r²SCAN+rVV10 run on ordered InAs0.25P0.75 (I-42m) finished: density = 4.98 g/cm³, energy above competing phases = 2 meV/atom, cohesive energy = 3.39 eV/atom
DFT-r2SCAN run on MnTlCl3 (Pnma) finished: density = 4.87 g/cm³, energy above competing phases = -8 meV/atom, cohesive energy = 3.31 eV/atom; vs experimental value: MnTlCl3 (phase not stated): density 4.76 g/cm³ (immersion in toluene)
DFT-r2SCAN run on Ti2CdO5 (Cmcm) finished: density = 4.11 g/cm³, energy above competing phases = 100 meV/atom, cohesive energy = 5.82 eV/atom
DFT-r2SCAN run on Ba2TiO4 (P21/c) finished: density = 5.16 g/cm³, energy above competing phases = -22 meV/atom, cohesive energy = 6.15 eV/atom; vs experimental value: density 5.3 g/cm³ (pycnometric)
DFT-r2SCAN run on InPd2Ca2 (C2/c) finished: density = 5.91 g/cm³, energy above competing phases = -35 meV/atom, cohesive energy = 3.72 eV/atom, states at Fermi level = 0.28 per eV per atom
DFT-r2SCAN run on Sr3Al2Ge2 (Immm) finished: density = 3.87 g/cm³, energy above competing phases = -55 meV/atom, cohesive energy = 3.51 eV/atom, states at Fermi level = 0.27 per eV per atom
DFT-r2SCAN run on IrFeO4 (I4_1md) finished: density = 8.38 g/cm³, energy above competing phases = 13 meV/atom, cohesive energy = 5.04 eV/atom
r²SCAN+rVV10 run on In2Bi2Se5 (P3m1) finished: density = 6.56 g/cm³, energy above competing phases = 13 meV/atom, cohesive energy = 3.19 eV/atom
r²SCAN+rVV10 run on In2GeSe (I-42d) finished: density = 5.42 g/cm³, energy above competing phases = 15 meV/atom, cohesive energy = 3.33 eV/atom
r²SCAN+rVV10 run on Li2HgPb (F-43m) finished: density = 8.56 g/cm³, cohesive energy = 2.06 eV/atom, states at Fermi level = 0.113 per eV per atom
DFT-r2SCAN run on Li2O (Pnma) finished: density = 2.19 g/cm³, energy above competing phases = 89 meV/atom, cohesive energy = 3.89 eV/atom; vs experimental value: Li2O (Fm-3m): cohesive energy 4.16 eV per atom; Li2O (fluorite, Fm-3m): density 2.01 g/cm³ (X-ray)
r²SCAN+rVV10 run on In3PdBa (Cmcm) finished: density = 7.33 g/cm³, energy above competing phases = 6 meV/atom, cohesive energy = 3.54 eV/atom, states at Fermi level = 0.35 per eV per atom
r²SCAN+rVV10 run on Cu2S3 (Fdd2) finished: density = 4.08 g/cm³, energy above competing phases = 152 meV/atom, cohesive energy = 3.59 eV/atom
r²SCAN+U run on α-B2O3 finished: density = 2.52 g/cm³, energy above competing phases = -1284 meV/atom; vs experimental value: density 2.56 g/cm³ (B2O3-I (hexagonal))
r²SCAN+U run on Fe5Bi4LaO15 (P1) finished: density = 7.98 g/cm³, energy above competing phases = 9 meV/atom; vs experimental value: Bi0.8La0.2FeO3 (alloy): density 8.06 g/cm³ (ceramic, X-ray density, nominal composition, minor impurity phases present, X-ray diffraction)
r²SCAN+rVV10 run on ZrHgS2 (R-3m) finished: density = 5.99 g/cm³, energy above competing phases = 36 meV/atom, cohesive energy = 4.51 eV/atom
DFT-r2SCAN run on Ta2Nd2O7Cl2 (C2/m) finished: density = 7.23 g/cm³, energy above competing phases = -16 meV/atom
DFT-r2SCAN run on MgRbPO4 (Pna2_1) finished: density = 3.06 g/cm³, energy above competing phases = -33 meV/atom, cohesive energy = 5.17 eV/atom
DFT-r2SCAN run on GdBaSb (I4/mmm) finished: density = 6.27 g/cm³, energy above competing phases = 18 meV/atom, cohesive energy = 3.92 eV/atom, states at Fermi level = 0.72 per eV per atom
DFT-r2SCAN run on InZnTi2 (P4/mmm) finished: density = 6.60 g/cm³, energy above competing phases = -14 meV/atom, cohesive energy = 3.59 eV/atom, states at Fermi level = 0.26 per eV per atom
DFT-r2SCAN run on Bi2NiO6 (P42/mnm) finished: density = 8.42 g/cm³, energy above competing phases = 56 meV/atom, cohesive energy = 3.89 eV/atom
DFT-r2SCAN run on Zn2BaO3 (Cmc2_1) finished: density = 5.86 g/cm³, energy above competing phases = 8 meV/atom, cohesive energy = 4.27 eV/atom
DFT-r2SCAN run on Zn2SiS4 (I-4) finished: density = 3.40 g/cm³, energy above competing phases = 25 meV/atom, cohesive energy = 3.64 eV/atom
DFT-r2SCAN run on Au2Ca5 (C2/c), no spin finished: density = 4.45 g/cm³, cohesive energy = 3.04 eV/atom, states at Fermi level = 0.764 per eV per atom
DFT-r2SCAN run on SnK (I4_1/acd) finished: density = 3.42 g/cm³, energy above competing phases = -151 meV/atom, cohesive energy = 2.43 eV/atom
DFT-r2SCAN run on NbY3O7 (C222_1) finished: density = 5.35 g/cm³, energy above competing phases = 7 meV/atom, cohesive energy = 7.16 eV/atom
DFT-r2SCAN run on BaHg2Tl (Fm-3m), no spin finished: density = 10.18 g/cm³, cohesive energy = 1.72 eV/atom, states at Fermi level = 0.559 per eV per atom
DFT-r2SCAN run on Ba3Li4As4 (Immm) finished: density = 4.58 g/cm³, energy above competing phases = -3 meV/atom, cohesive energy = 3.29 eV/atom
r²SCAN+rVV10 run on Cd3TeS2 (Fdd2) finished: density = 5.25 g/cm³, energy above competing phases = 23 meV/atom, cohesive energy = 2.78 eV/atom
r²SCAN+rVV10 run on Cu5Pt7 (C2/m) finished: density = 16.95 g/cm³, energy above competing phases = 15 meV/atom, cohesive energy = 5.44 eV/atom, states at Fermi level = 0.67 per eV per atom
r²SCAN+rVV10 run on Sb2AsTe (R-3m) finished: density = 6.77 g/cm³, energy above competing phases = 106 meV/atom, cohesive energy = 2.74 eV/atom, states at Fermi level = 0.63 per eV per atom
DFT-r2SCAN run on Nb6SiC3 (P2_1/m) finished: density = 7.50 g/cm³, energy above competing phases = 148 meV/atom, cohesive energy = 7.14 eV/atom, states at Fermi level = 0.41 per eV per atom